Computed values

| Compound | Case | Functional | Remark | Transition level above valence band of amorphous In3GaZn2O8 (+1/0) [eV] |
|---|---|---|---|---|
| substitutional Al on an In site near the amorphous HfO₂/amorphous In₃GaZn₂O₈ interface | 1.5 Å deep in a-In₃GaZn₂O₈, measured from interface 1 | HSE06 | one site in one model; a metastable level; the glass itself may hold the carrier; this method missed its lab check | 0.62 |